Calculated properties

platinum silicide [Fm-3m] / SevenNet-l3i5 (machine-learned potential) / bulk modulus B0: 179 GPa
Be3MgO4 [Pm] / LDA / bulk modulus B0: 192 GPa